Calculated properties

| crystal | space group | case | functional | remark | result |
|---|---|---|---|---|---|
| triclinic copper(II) hexafluorosilicate | P-1 | - | r²SCAN | - | largest local magnetic moment (spin contribution) 0.820 μ_B |
| LaIrGa2 | Cmcm | - | r²SCAN | - | cell length a 4.340 angstrom; cell parameter along the b axis 18.10 angstrom; cell length c 4.260 angstrom; density ρ 9.339 g/cm^3; average nearest-neighbor distance ⟨dNN⟩ 2.696 angstrom |
| orthorhombic IrFeSe3 | Cmc2_1 | - | HSE06 | - | theoretical VBM–CBM gap 0.00 eV |
| orthorhombic sodium iron trifluoride | Cmcm | +1% [010] uniaxial strain | PBEsol | - | magnetic moment 0.80 μ_B/atom |
| tetragonal SnZn2Rh4Fe | P4/mmm | - | LDA | - | magnetic moment 0.54 μ_B/atom |
| tetragonal TaCaNO2 | P4mm | - | SCAN | - | CBM effective mass 0.61 mₑ |
| BaSrTe2 | P4/mmm | - | r²SCAN | - | theoretical Eg (direct) 2.051 eV |
| orthorhombic GaCd2CuS4 | Pmn2_1 | - | evGW@r2SCAN | - | theoretical Eg (direct) 1.649 eV; median optical transition energy 6.531 eV |
| rock-salt magnesium sulfide | Fm-3m | - | evGW@r2SCAN | - | theoretical Eg (direct) 6.061 eV |
| tetragonal Au5Co4 | I4/mmm | magnetic ordering: ferromagnetic | PBEsol | - | DOS near EF (about ±0.4 eV) 1.107 states/eV per atom; DOS spin polarization near EF -73.95 %; largest local magnetic moment (spin contribution) 1.813 μ_B |
| triclinic SnAgCl3 | P1 | - | GW (G0W0 from r2SCAN) | - | theoretical VBM–CBM gap 4.44 eV |
| trigonal Hg3SSe2 | P3m1 | - | PET-OMAD-S (machine-learned potential) | - | formation energy from the elements -0.19 eV atom⁻¹ |
| tetragonal MgBaPH | P4/nmm | - | SevenNet-0 (machine-learned potential) | - | C44 16.30 GPa; ν_VRH 0.301; longitudinal acoustic velocity (polycrystalline average) 4.422 km/s; vt (polycrystal) 2.359 km/s; θD from elastic constants 273.6 K |
| monoclinic Cu4SrBa3O8 | Cm | (010)-plane biaxial strain: +3%, cell clamped out of plane | r²SCAN | doubtful | E(ε) − E(0) 16.89 meV atom⁻¹ |
| monoclinic Sn3In3Co4 | P2/c | - | HSE06 | - | formation energy from the elements 0.23 eV atom⁻¹ |
| trigonal AlGa7Se5S3 | P3m1 | at 3 GPa | HSE06+D3 | - | theoretical VBM–CBM gap 1.69 eV |